Simulation summary

Compound; System; Theory; Remark; Result
reaction Rh(EtCp)(cod)* → Rh(cyclo[CCH2CH2CHCHCH2CH2CH])(EtCp)* + H* on Rh(100); cod: 1,5-cyclooctadiene; harmonic transition-state theory on rev-vdW-DF2; "this method missed its lab check on barriers; an adsorbed state has a lower form, perhaps behind a barrier; the path may rise further; only an estimate, as no saddle converged; further bonds break past the saddle"; "log10 of the forward rate constant in s⁻¹ (200 °C) 11.2; log10 of the forward rate constant in s⁻¹ (300 °C) 11.4; log10 of the forward rate constant in s⁻¹ (400 °C) 11.5"
reaction Ir(MeCp)* → Ir* + (MeCp)* on Ir(100); -; harmonic transition-state theory on r2SCAN+rVV10//rev-vdW-DF2; the same calculation in rev-vdW-DF2 missed its lab check on barriers; "log10 of the forward rate constant in s⁻¹ (200 °C) -3.0; log10 of the forward rate constant in s⁻¹ (300 °C) -0.4; log10 of the forward rate constant in s⁻¹ (400 °C) 1.4; log10 of the backward rate constant in s⁻¹ (300 °C, per site at unit coverages) -0.4"